We ran r²SCAN on Bi7 Ca1 La7 O32 Te1 [P2] and found that its ΔHf is -2.12 eV/atom.
When Ga1 Ru3 [C2/m] is calculated with r²SCAN, the ΔHf is -0.08 eV/atom.
We ran r²SCAN on Os5 Si4 [R-3m] and found that its ΔHf is -0.18 eV/atom.
When Li5 Na1 O3 [P4/nmm] is calculated with r²SCAN, the ΔHf is -1.87 eV/atom.
We ran r²SCAN+rVV10 on Ca2 Mg1 Pb2 Sn1 Te6 [C2/m] and found that its ΔHf is -0.98 eV/atom.
When Ca3Bi2Fe2O9 [Cmc21] is calculated with r²SCAN, the ΔHf is -2.14 eV/atom.
We ran r²SCAN+rVV10 on CsBe4As3 [P4/mmm] and found that its ΔHf is -0.37 eV/atom.
When In3 Rh1 S6 [Fdd2] is calculated with rev-vdW-DF2, the ΔHf is -0.53 eV/atom.